Calculated properties

Within PET-MAD-S 1.6 (machine-learned potential), MgZnO2 (space group P3m1) (3 + 3 superlattice) is found to have a direction-averaged lattice contribution to the thermal conductivity at 300 K of 30.93 W/m·K, a basal-plane (⊥ c) lattice thermal conductivity at T = 300 K of 38.19 W/m·K, a c-axis lattice thermal conductivity at 300 K of 16.39 W/m·K and a mean κ_lat of the monoisotopic crystal at T = 300 K of 33.65 W/m·K.
Within PET-OMAD-S+D3(BJ) (machine-learned potential), ordered Mg0.4Zn0.6O (space group I4/mmm) ((001)-plane biaxial strain: +2%) is found to have a direction-averaged lattice contribution to the thermal conductivity at 300 K of 8.994 W/m·K, a basal-plane (⊥ c) lattice thermal conductivity at T = 300 K of 9.283 W/m·K and a mean κ_lat of the monoisotopic crystal at T = 300 K of 9.089 W/m·K.